First-principles data

Compound	Symmetry	Case	Method	Remark	Surface energy [J m⁻²]
La3AuAg3	Imm2	(100) surface, 9.3 Å film	MACE-MPA-0 (machine-learned potential)	-	0.8
LiVSe2	R3m	(11-20) surface, 16.8 Å film	r2SCAN+rVV10	doubtful: it includes the strain energy of another functional's geometry	0.9